Calculated properties

## ZrSi$_3$O$_8$ (P3), uniaxial [0001] strain of +1.6%
DFT-r2SCAN results
average lateral strain: -0.384 %

## InTe-I, uniaxial [110] strain of -2.25%
DFT-PBE results
average lateral strain: 0.440 %

## 33R-SiC (R3m), -1.6% uniaxial strain along [0001]
DFT-PBEsol results
average lateral strain: 0.166 %

## Ba2TiSnO6 (P4/mmm), +4.5% uniaxial strain along [110]
DFT-r2SCAN results
average lateral strain: -0.915 %

## Cd4Hg2STe5 (P3m1), +1% uniaxial strain along [0001]
DFT-PBE results
average lateral strain: -0.279 %

## MnPdTe$_2$ (P$\bar{3}$m1), uniaxial [0001] strain of -1%
DFT-PBEsol results
average lateral strain: 0.414 %

## CrTiHfN$_3$ (P3m1), uniaxial [0001] strain of -2.4%
DFT-PBEsol results
average lateral strain: 0.673 %

## Mn$_6$O (P$\bar{3}$1m), uniaxial [0001] strain of +0.5%
DFT-PBEsol results
average lateral strain: -0.193 %